compound  space group  theory  theoretical band gap E_g [eV]
Ba₆Ni₇F₂₆  Immm  HSE  5.9